DFT results

Task: estimate the r²SCAN result for orthorhombic Cs3Au7 [Cmmm, No. 65].
Answer: width of the photon-energy range with indefinite permittivity 0.11 eV, CIELAB chroma C*_ab 7, L* 66, a* value 0.00, colour coordinate b* -7 and minimum plasma energy over polarizations 2.20 eV